Calculated properties

HSE06 run on orthorhombic Au3Cu (Pmmn, No. 59) finished: electronic density of states near the Fermi level (within about 0.2 eV) = 0.263 states/eV per atom